CoNi2PZr (Pmma) by r2SCAN+rVV10 (remark: the magnetic order is undecided) => magnetic moment 0.0 Bohr magnetons per atom
Al2Fe2Si3 (Im-3m) by r2SCAN => calculated density 4.56 g/cm³, energy relative to competing phases 301 meV atom⁻¹, atomisation energy per atom 4.32 eV/atom, D(EF) 0.37 per eV per atom
ordered Cd0.4Zn0.6O (P3m1) by r2SCAN => volume per atom 12 A^3/atom
F2OV2 (P-3m1) by r2SCAN+rVV10 => rigidity modulus 47 GPa, modulus of elasticity in tension 119 GPa
B2Rh3Y (P6/mmm) by r2SCAN => volume per atom 13 A^3/atom
strontium zirconate (Imma) by r2SCAN => calculated density 5.41 g/cm³, energy relative to competing phases -33 meV atom⁻¹, atomisation energy per atom 6.79 eV/atom [measured: SrZrO3 (Pnma): density 5.48 g/cm³]
molybdenum iron boride (P-6m2) by r2SCAN => computed band gap 0.0 eV
LuMoGe (Cmcm) by r2SCAN => volume per atom 19 A^3/atom
Co3In3P4 (P1), NSP calculation by r2SCAN+rVV10 => calculated density 6.24 g/cm³, atomisation energy per atom 4.04 eV/atom, D(EF) 0.368 per eV per atom
SiO2 (Cmc21), (131) surface by r2SCAN+rVV10 (remark: may be polar) => specific surface energy 1.7 J m⁻² [measured: SiO2 (amorphous): mean surface energy 0.259 J/m² (296 K, heat of solution)]
VO2 (Pbcn), bands: r2scan, kelvin: 600 by r2SCAN+DMFT on the frontier bands at 600 K => instantaneous local magnetic moment along one axis from DMFT on the frontier bands 1 μB
BiSbSe4 (R-3m) by r2SCAN+rVV10 => calculated density 6.62 g/cm³, energy relative to competing phases 136 meV atom⁻¹, atomisation energy per atom 2.86 eV/atom, D(EF) 0.75 per eV per atom
yttrium monocarbide (Cmc2_1) by r2SCAN+rVV10 => magnetic moment 0.0 Bohr magnetons per atom
Dy2PdGeO6 (Imma) by r2SCAN => volume per atom 12 A^3/atom
RuSb6Y3 (P1) by r2SCAN+rVV10 => volume per atom 27 A^3/atom
Co4Ge5 (P-4c2), NSP calculation by r2SCAN => calculated density 8.07 g/cm³, atomisation energy per atom 4.28 eV/atom, D(EF) 0.082 per eV per atom